DFT results

According to rVV10, TaSeS (Cm) has a formation enthalpy of -0.92 eV atom⁻¹.

At the r2SCAN level, a (110) slab of tetragonal Pd2Zr3Hf (P4mm, tetragonal) (9.3 Å thick) shows a mean nearest-neighbour (NN) spacing of 2.760 Å, a slab thickness d between the centres of the outermost atoms of 6.940 Å and a shortest nearest-neighbor distance of 2.672 Å.

At the HSE12 level, Co7Ni2Cu (P3m1) shows an electronic density of states near the Fermi level (within about 0.4 eV) of 0.259 states/eV per atom, a spin polarization near the Fermi level of -16.81 % and a largest on-site spin moment of 2.221 μ_B.

At the HSE06 level, a neutral W-on-Ir antisite defect in orthorhombic IrWNb6 (Amm2, orthorhombic) (32-atom simulation cell, with respect to the elemental phases) (remark: doubtful: it includes the strain energy of another functional's geometry) shows a ΔE_f of 1.92 eV.

At the PBEsol level, a neutral vacant Al site (4-fold site) in triclinic AlGaS3 (P1, triclinic) (cell size N_atoms = 30) (remark: doubtful: it relaxed to a cell whose proportions differ from the given one's by over 8%) shows a calculated maximum bandgap in the neighbourhood of the Fermi energy of 0.788 eV and a calculated HOMO-LUMO energy gap ΔE_HL of 0.046 eV.

At the r2SCAN level, a (10-10) slab of hexagonal RuTiP (P-62m, hexagonal) (16.1 Å thick) shows a specific surface energy of 2.49 J m⁻².

At the r2SCAN level, monoclinic BAl3N2As2 (Cm, monoclinic) shows an atomic volume of 13.9 Å³/atom.

At the PBEsol level, orthorhombic Co3Ru2 (Immm, orthorhombic) shows a formation enthalpy of 0.15 eV atom⁻¹.